Calculated properties

AM05 run on Y3NiAl3Ge2 (P31m), neutral Y vacancy, 27-atom cell finished: average DOS within approximately ±0.4 eV of the Fermi level = 0.419 states/eV per atom
r2SCAN+D3(BJ)-ATM run on Hf₃Ta₄NbC₈ (Cm, No. 8) finished: average DOS within approximately ±0.4 eV of the Fermi level = 0.268 states/eV per atom
HSE run on Zr₂InGa₂ (P4/mbm, No. 127), Si substituting for Ga (Si_Ga), dopant: Si, 25% finished: average DOS within approximately ±0.4 eV of the Fermi level = 0.463 states/eV per atom
r2SCAN-L run on SrAu₂ZnSn (I4̄m2, No. 119) finished: average DOS within approximately ±0.4 eV of the Fermi level = 0.438 states/eV per atom